Calculated properties

Na$_6$S$_5$O (P31m, #157), (0001) biaxial strain, ε = +1.2% by mBJ → electron band mass 0.42 mₑ
SnCdSe$_2$, two-dimensional structure, ε = +3% along the shortest lattice translation, zero transverse strain by GGA-PBEsol → electron band mass 0.32 mₑ
ordered W$_{0.25}$Mo$_{0.75}$O$_3$ (Pm, #6), under biaxial strain of -1.5% in the (001) plane, other dimensions fixed by rev-vdW-DF2 → electron band mass 0.74 mₑ
ordered Sc$_2$Se$_{1.5}$Te$_{1.5}$ (P2/m, #10) by PBE+D3(BJ) (remark: doubtful) → electron band mass 0.39 mₑ
GaS, two-dimensional structure, +4.5% in-plane biaxial strain by LDA → electron band mass 0.18 mₑ
α-Si3N4 (P31c), +2.4% biaxial strain in the (10-10) plane by GGA-PBE → electron band mass 0.40 mₑ; vs measured: Si3N4 (amorphous): electron mass 0.5 m_e (film, approximate value)
AlN by r²SCAN → electron band mass 0.31 mₑ
SrTiN$_2$ (P4/nmm, #129), at 15 gigapascals by r²SCAN (remark: doubtful) → electron band mass 0.25 mₑ
Pb$_2$ZrSnO$_6$ (P4/mmm, #123) by LDA → electron band mass 0.27 mₑ
ordered SnS$_{1.5}$Se$_{0.5}$ (Ima2, #46), (001) biaxial strain, ε = +2% by GGA-PBEsol → electron band mass 0.39 mₑ
ZrS$_2$ (P-3m1, #164), at 3 gigapascals by PBE+D3(BJ) → electron band mass 0.50 mₑ
ordered GeS$_{0.25}$Se$_{0.5}$Te$_{0.25}$ (Pm, #6), (001) biaxial strain, ε = +1% by LDA → electron band mass 0.22 mₑ
ordered Cd$_{0.5}$Zn$_{0.5}$In$_2$O$_4$ (F-43m, #216), at 20 gigapascals by r²SCAN → electron band mass 0.23 mₑ
10H-SiC (P3m1), +2% uniaxial strain along [1-100], other dimensions held by GFN1-xTB (tight binding) → electron band mass 0.61 mₑ; vs measured: unstrained SiC (α, P63mc): electron mass 0.6 m_e (averaged effective mass)
ordered NaAl$_{0.5}$In$_{0.5}$Si$_2$O$_6$ (C2, #5), under biaxial strain of +2.4% in the (001) plane, other dimensions fixed by GGA-PBE → electron band mass 0.45 mₑ
Hf$_3$Sn$_3$N$_8$ (P-6, #174), at 10 gigapascals by GGA-PBE → electron band mass 0.31 mₑ
ordered GaTe$_{0.25}$Se$_{0.5}$S$_{0.25}$ (P3m1, #156) by PBE+D3(BJ) → electron band mass 0.11 mₑ
Y$_3$CF$_5$ (P-62m, #189) by r²SCAN (remark: doubtful) → electron band mass 0.65 mₑ
SF$_4$ (P2$_1$2$_1$2$_1$, #19) by PBE+D3(BJ) (remark: doubtful) → electron band mass 5.68 mₑ
Ga2YBN4 (No. 6) by vdW-DF → electron band mass 0.23 mₑ
Bi2SSeTe, sheet by PBE+SOC → electron band mass 0.09 mₑ
Ca$_2$Bi$_2$Se$_5$ (P-3m1, #164) by rev-vdW-DF2 → electron band mass 0.19 mₑ
ordered Ge$_{0.5}$Si$_{0.5}$O$_2$ (P6$_3$, #173), at 3 gigapascals by GGA-PBEsol → electron band mass 1.02 mₑ
K$_2$BiSbTe$_4$ (C2/m, #12) by GGA-PBEsol → electron band mass 0.14 mₑ